Simulation summary

| compound | symmetry | system | method | remark | largest local magnetic moment (spin contribution) [μ_B] |
|---|---|---|---|---|---|
| O6Ta2V(11-20) | #162 | 7.7 Å film | DFT (PBEsol) | - | 1.548 |
| Se6Sn2V | #12 | - | HSE06+D3(BJ) | - | 1.414 |
| delafossite CuLaO2 | - | titanium atom occupying a copper lattice site (Ti_Cu), 1 in 8 | hybrid DFT (HSE06) | doubtful: differences from other cells or methods may come from unequal k-meshes, smearings or other settings | 1.276 |
| BaCuP2O7 | P-1 | - | DFT (r2SCAN) | - | 0.732 |
| Sr3Al2MoO9 | P-3m1 | neutral O vacancy (next to 1 Al and 1 Mo), 45-atom cell | DFT (r2SCAN) | doubtful | 0.476 |
| F2NiPt(11-20) | #166 | 8.4 Å film | HSE12 | - | 1.798 |
| MnSn2O2Cl2 | - | sheet | AM05 | - | 4.535 |
| Ti2VSe6 | C2/m | sheet, 1 layer | HISS | - | 1.839 |
| MnO8PtS2 | #12 | - | LDA+U | - | 4.712 |
| Co4Sc5Sn(110) | #123 | 8.7 Å film | DFT (r2SCAN) | doubtful | 1.497 |
| MnMoO6Te | #18 | ultrathin sheet, 1 layer | hybrid DFT (HSE06) | not the ground state | 4.590 |
| MnGa2O4 | C2/m | (010) surface, 4.5 Å film | r2SCAN+rVV10 | not the ground state | 4.388 |
| rock salt plutonium monosulfide | - | - | hybrid DFT (HSE06) | - | 4.969 |
| Mn2SSe2 | #166 | ultrathin sheet, 1 layer | HSEsol | - | 4.220 |
| Al3O6V | #8 | - | DFT (PBEsol) | - | 1.826 |
| Ir2LaO6 | #162 | - | HSE12s | - | 0.857 |